First-principles data

Within r2SCAN, La<sub>2</sub>Cu<sub>5</sub>PdNi<sub>4</sub> [Cmmm] is found to have a mean Cu–neighbor distance (8 nearest neighbors) of 2.506 Å.